r²SCAN predicts that cubic La₃CSb [Pm-3m] has a density of states within about 0.4 eV of the Fermi level of 0.678 states/eV per atom. PBEsol+SOC gives iridium at the ruthenium position (IrRu) in trigonal SrRu₂O₆ [P-31m] (1 out of 6) (remark: doubtful: the moment doesn't fit the electron count, so bands are partly filled on this k-mesh) a net spin moment of the cell of 0.845 μB, a largest spin moment on one atom of 0.200 μB and a largest orbital moment on one atom, in size of 0.007 μB. PBEsol gives In6AsSb5 [Amm2] (remark: without LO-TO splitting) a top optical phonon of 157 cm⁻¹. PET-OMAD-S (machine-learned potential) gives the (1 0 0) surface of tetragonal BaCuSn [P4/nmm] (film thickness 7.0 Å) a surface energy of 0.57 J/m². PET-OMat-S (machine-learned potential) gives the (0001) surface of rhombohedral Fe₃Ni [R-3m] (film thickness 6.5 Å) a surface energy of 2.56 J/m². r²SCAN+rVV10 gives the (11-20) surface of hexagonal ZrNbAlC [P-6m2] (film thickness 7.9 Å) a density of states within about 0.2 eV of the Fermi level of 0.517 states/eV per atom. PBEsol gives Bi substituting for Si (next to 3 Pt and 6 Zr) in ZrPtSi [P31m] (1 in 9) a lattice constant a of 6.639 Å, a lattice constant c of 3.919 Å, a mean distance from the doped site to its 9 nearest neighbours of 2.837 Å and a change in volume per atom of 3.101 %. r²SCAN predicts that the (1 0 0) surface of tetragonal AgZn₂GaS₄ [I-42m] (film thickness 5.5 Å) has an ionization potential of 6.25 eV.